Calculated properties

interstitial H near the interface of amorphous ZrO2 on amorphous Al2O3, 3.3 Å into the amorphous ZrO2 from interface 1, bonded to 1 O at charge +1, bonded to 2 Zr at charge -1 by DFT (r2SCAN) (remark: one site in one model; shallow levels aren't counted) => stable defect charge at E_F − E_V = 0, with E_V that of a-ZrO2 1 e, stable charge state with the Fermi level at the conduction band minimum of a-ZrO2 -1 e